First-principles data

| formula | space group | case | functional | remark | result |
|---|---|---|---|---|---|
| Mg2YCu2Ge2 | R-3m | Si substituting for Ge, 1 in 14 | r²SCAN | - | lattice parameter a 4.213 angstrom; lattice parameter c 24.31 angstrom; average nearest-neighbor distance at the 3-coordinate dopant site 2.376 angstrom; change in average atomic volume -0.210 % |
| ScAg2ZnF7 | Imm2 | Cd substituting for Zn, 1 in 4 | LDA | doubtful: it includes the strain energy of another functional's geometry | substitutional energy 1.10 eV |